Calculated properties

At the B3LYP-D4/C-PCM level, the intermediate in the aqueous cleavage of the Si-O bond of Si(OH)3-OSi(OH)3 (a cluster model of SiO2) by OH⁻ (4 further explicit waters, etchant at 1 mol/L, associative path; at this point: adduct) shows a distance between the central Si and the leaving O of 1.675 Å.
According to B3LYP-D4/C-PCM, the fourth intermediate in the aqueous cleavage of the Si-O bond of Si(OH)3-OAl(OH)3⁻ (a cluster model of a silicate of Al) by HF with H3O⁺ (3 further explicit waters, etchant at 1 mol/L, its parts already together, associative path; at this point: adduct) has a distance between the central Si and the leaving O of 1.843 Å, a Si–F bond distance (new bond) of 1.712 Å and an angle between the newly formed bond and the leaving-group bond of 179 deg.
According to B3LYP-D4/C-PCM, the first intermediate in the aqueous cleavage of the Si-O bond of Si(OSiH3)F2-OSiH3 (a cluster model of SiO2) by two HF (3 further explicit waters, etchant at 1 mol/L, its parts already together, associative path; at this point: adduct) has a distance between the central Si and the leaving O of 1.668 Å.
At the B3LYP-D4/C-PCM level, the first transition state in the aqueous cleavage of the Si-O bond of Si(CH3)(OH)2-OH (a cluster model of a low-k organosilicate) by HF2⁻ (3 further explicit waters, etchant at 1 mol/L, associative path; at this point: Si-F forms and H transfer) shows a distance between the central Si and the leaving O of 1.676 Å, a magnitude of the imaginary wavenumber of 140 cm-1, a forming Si–F bond distance of 2.128 Å and a ∠(incoming group···central atom–leaving group) of 84 deg.
According to B3LYP-D4/C-PCM, the third transition state in the aqueous cleavage of the Si-O bond of Si(OSi(OH)3)2F-OSi(OH)3 (a cluster model of SiO2) by acid hydrolysis with H3O⁺ (3 further explicit waters, etchant at 1 mol/L, associative path; at this point: Si-O breaks and H transfer) has a distance between the central Si and the leaving O of 1.953 Å and a magnitude of the imaginary wavenumber of 360 cm-1.
According to ωB97X-D3(BJ), the saddle point of the gas-phase Si(OCH₃)₃(CH₂CH₂CH₃) + C₆H₅OH → Si(OCH₃)₂(OC₆H₅)(CH₂CH₂CH₃) + CH₃OH reaction (singlet path; second reactant: a molecular model of a phenolic hydroxyl; surface modeled: an oxidised carbon mask, or a resist) has a bond-breaking Si···O distance of 1.82 Å, a MBO(Si–O) for the breaking bond of 0.75, a bond-breaking H···O distance of 1.43 Å, a MBO(H–O) for the breaking bond of 0.23, a forming Si–O bond length of 2.02 Å and a Mayer bond index for the forming Si-O bond of 0.56.
At the B3LYP-D4/C-PCM level, the second transition state in the aqueous cleavage of the Si-O bond of Si(CH3)3-OSiH3 (a cluster model of a low-k organosilicate) by HO2⁻ (keeping its O-O bond) (3 further explicit waters, etchant at 1 mol/L, associative path; at this point: Si-O breaks) shows a distance between the central Si and the leaving O of 2.272 Å and a magnitude of the imaginary wavenumber of 89 cm-1.
According to B3LYP-D4/C-PCM, the first transition state in the aqueous cleavage of the Si-O bond of Si(OH)2-O in the ring Si(OH)2O(Si(OH)2O)3 (a cluster model of SiO2) by acid hydrolysis with H3O⁺ (3 further explicit waters, etchant at 1 mol/L, associative path; at this point: Si-O forms) has a distance between the central Si and the leaving O of 1.673 Å, a magnitude of the imaginary wavenumber of 125 cm-1, a forming Si–O bond distance of 2.276 Å and a ∠(incoming group···central atom–leaving group) of 178 deg.
According to B3LYP-D4/C-PCM, the intermediate in the aqueous cleavage of the Si-O bond of Si(OSiH3)2(SiH3)-OSiH3 (a cluster model of silicon's native oxide) by water (3 further explicit waters, in pure water, associative path; at this point: adduct) has a distance between the central Si and the leaving O of 1.870 Å.
At the B3LYP-D4/C-PCM level, the intermediate in the aqueous cleavage of the Si-O bond of Si(OH)-O at a corner of the cage Si4O6, whose other corners bear H (a cluster model of SiO2) by F⁻ (3 further explicit waters, etchant at 1 mol/L, associative path; at this point: adduct) shows a distance between the central Si and the leaving O of 1.711 Å, a Si–F bond distance (new bond) of 1.692 Å and an angle between the newly formed bond and the leaving-group bond of 91 deg.
At the B3LYP-D4/C-PCM level, the second transition state in the aqueous cleavage of the Si-O bond of Si(OSiH3)2(CH3)-OSiH3 (a cluster model of a low-k organosilicate) by NH2OH (by its O) (3 further explicit waters, etchant at 1 mol/L, associative path; at this point: Si-O breaks and H transfer) shows a distance between the central Si and the leaving O of 2.429 Å and a magnitude of the imaginary wavenumber of 138 cm-1.
According to B3LYP-D4/C-PCM, the transition state in the aqueous cleavage of the Si-O bond of Si(CH3)3-OSi(OH)3 (a cluster model of a silylated oxide or low-k film) by HF2⁻ with NH4⁺ (3 further explicit waters, etchant at 1 mol/L, its parts already together, direct path with no adduct; at this point: Si-F forms, Si-O breaks and H transfer) has a distance between the central Si and the leaving O of 2.025 Å, a magnitude of the imaginary wavenumber of 197 cm-1, a forming Si–F bond distance of 1.873 Å and a ∠(incoming group···central atom–leaving group) of 177 deg.
According to B3LYP-D4/C-PCM, the first transition state in the aqueous cleavage of the Si-O bond of Si(OSiH3)2(OH)-OSiH3 (a cluster model of SiO2) by HF2⁻ with NH4⁺ (3 further explicit waters, etchant at 1 mol/L, its parts already together, associative path; at this point: Si-F forms) has a distance between the central Si and the leaving O of 1.690 Å, a magnitude of the imaginary wavenumber of 141 cm-1, a forming Si–F bond distance of 2.245 Å and a ∠(incoming group···central atom–leaving group) of 179 deg.
At the B3LYP-D4/C-PCM level, the fifth transition state in the aqueous cleavage of the Si-O bond of SiF3-OSi(NH2)3 (a cluster model of silicon oxynitride) by HF2⁻ (3 further explicit waters, etchant at 1 mol/L, associative path; at this point: Si-F forms) shows a distance between the central Si and the leaving O of 1.676 Å, a magnitude of the imaginary wavenumber of 86 cm-1, a forming Si–F bond distance of 2.782 Å and a ∠(incoming group···central atom–leaving group) of 76 deg.
According to ωB97X-D3(BJ), gaseous SiOCl⁻ (singlet, anion of: chlorooxosilicon) has a d(Si–O) of 1.541 Å, a d(Si–Cl) of 2.306 Å and a Cl–Si–O interatomic angle of 108 deg.
At the B3LYP-D4/C-PCM level, the second intermediate in the aqueous cleavage of the Si-O bond of SiF2-O in the ring SiF2O(SiH2O) (a cluster model of strained SiO2) by water (3 further explicit waters, in pure water, associative path; at this point: adduct) shows a distance between the central Si and the leaving O of 1.700 Å.